Compound  Symmetry  System  Method  Remark  Result
ferroelectric orthorhombic HfO$_{2}$  -  W$_{Hf}$, charge -3, spin 1/2, about C1 symmetry, nucleus: Hf with 7 O at 2.05 to 2.25 Å, 3.62 Å from the atom with the most spin  r²SCAN on HSE06 geometries  the electron may be partly the host's own  spin-up minus spin-down electron count in the atom's Voronoi cell 0.008 electrons
ordered Hf$_{0.5}$Zr$_{0.5}$O$_{2}$  Pc  H$_{i}$–Ti$_{Hf}$ complex, polar orthorhombic phase, Hf and Zr in alternate (001) planes, charge -3, spin 1, about C1 symmetry, nucleus: Hf with 7 O at 2.04 to 2.28 Å, 3.53 Å from the atom with the most spin  PBEsol on HSE06 geometries  -  spin-up minus spin-down electron count in the atom's Voronoi cell 0.004 electrons
Ge  -  Va$_{Ge}$–Ga$_{Ge}$ complex, at the measured lattice, charge 0, spin 1/2, about Cs symmetry, nucleus: Ge with 4 Ge at 2.45 to 2.47 Å, 4.15 Å from the atom with the most spin  DD-PBE0 on HSE06 geometries  sensitive to the k-mesh  spin-up minus spin-down electron count in the atom's Voronoi cell 0.032 electrons
3C-SiC  F-43m  Mn on Si's site, 3C polytype, charge 0, spin 3/2, about Cs symmetry, nucleus: Si with 4 C at 1.88 to 1.89 Å, 3.09 Å from the atom with the most spin, mean of 2 alike, the higher in isotropic coupling's size of 2 such  HSE06 hybrid DFT  -  spin-up minus spin-down electron count in the atom's Voronoi cell 0.009 electrons; spin-up minus spin-down s occupation in the atom's PAW sphere 0.004 electrons; local p-channel spin population (PAW-sphere projection) 0.007 electrons; d-orbital spin population in the atom's PAW sphere -0.003 electrons
wurtzite AlN  P63mc  Sc on Al's site next to interstitial N, charge +1, spin 1, about Cs symmetry, nucleus: Sc with 6 N at 2.02 to 2.55 Å, part of the defect, 2.14 Å from the atom with the most spin  HSE06 hybrid DFT  -  spin-up minus spin-down electron count in the atom's Voronoi cell 0.057 electrons; spin-up minus spin-down s occupation in the atom's PAW sphere 0.001 electrons; local p-channel spin population (PAW-sphere projection) 0.005 electrons; d-orbital spin population in the atom's PAW sphere 0.052 electrons
diamond cubic Si  Fd-3m  Ga on Si's site next to Pt on Si's site, charge 0, spin 1/2, about Cs symmetry, nucleus: Si with 3 Si at 2.34 to 2.36 Å and 1 Ga at 2.39 Å, 4.01 Å from the atom with the most spin  HSE06 hybrid DFT  -  spin-up minus spin-down electron count in the atom's Voronoi cell 0.040 electrons; spin-up minus spin-down s occupation in the atom's PAW sphere 0.003 electrons; local p-channel spin population (PAW-sphere projection) 0.017 electrons
hexagonal La2O3  P-3m1  Hf on La's site next to interstitial H, charge -1, spin 1/2, about Cs symmetry, nucleus: La with 7 O at 2.32 to 2.79 Å, 3.86 Å from the atom with the most spin, mean of 2 alike  r²SCAN on HSE06 geometries  a lower, rearranged state exists; the cell is far too small for this state  spin-up minus spin-down electron count in the atom's Voronoi cell 0.007 electrons
GaN  -  Au$_{Ga}$, charge 0, spin 1, about Cs symmetry, nucleus: Au with 4 N at 2.12 to 2.20 Å, part of the defect and with the most spin  DD-PBE0 on HSE06 geometries  the ground state is unsure  spin-up minus spin-down electron count in the atom's Voronoi cell 0.625 electrons